Calculated properties

When interstitial F in barium hexafluorostannate (space group R-3) is calculated with r²SCAN with HSE06 band edges, the (0/+) level relative to the valence band maximum is 1.70 eV, the donor ionization energy (0/+) is 6.15 eV, the acceptor ionization energy (-/0) is 2.89 eV and the (-/0) level's depth below the conduction band minimum is 4.95 eV.
When a random substitutional alloy of AlGaN (11.7% Al) (space group P63mc) is calculated with r2SCAN, the mean nearest-neighbour Al–N distance is 1.90 Å and the mean nearest-neighbour Ga–N distance is 1.95 Å.
We ran r2SCAN on diffusion of the Mg_Hf-V_Hf complex in polar orthorhombic hafnium dioxide (-6 charge state) (remark: The guest and the vacancy have formal charges of one sign, so they may repel, and be kept together only by the definition; this method missed its lab check) and found that its activation energy for migration along [0 0 1] is 2.38 eV.
When La substituting for Th in dithorium oxide phosphate (space group Cmce) is calculated with r²SCAN with HSE06 band edges, the acceptor ionization energy (-/0) is 1.42 eV and the (-/0) level's depth below the conduction band minimum is 5.53 eV.
When a dilute Zn solute in Ta3Ni20B6 (space group Fm-3m) is calculated with r2SCAN (remark: it replaces Ta; with a chemical potential of -1.67 eV for the replaced atom), the impurity solution energy relative to its pure element is -0.56 eV.
When Hf vacancy in Hf3ZrO8 (space group P1) (site 1a at 0 0.5 0.44) is calculated with HSE06, the (0/+) level relative to the valence band maximum is 1.33 eV, the donor ionization energy (0/+) is 4.45 eV, the acceptor ionization energy (-/0) is 1.50 eV, the (-/0) level's depth below the conduction band minimum is 4.28 eV, the (2-/-) level relative to the valence band maximum is 1.73 eV and the (2-/-) level's depth below the conduction band minimum is 4.05 eV.
We ran HSE06 on interstitial Mg in Mg4ZrN4 (space group P-1) (remark: further charges may be stable) and found that its (+/2+) level relative to the valence band maximum is 2.02 eV and its (+/2+) level's depth below the conduction band minimum is 0.39 eV.
When the (10-10) surface of BaSrZn2O2Se2 (space group P3m1) (half a layer of Zn2O2 termination above BaSe, from the bulk band edges) is calculated with r2SCAN, the E_vac − E_VBM is 4.89 eV.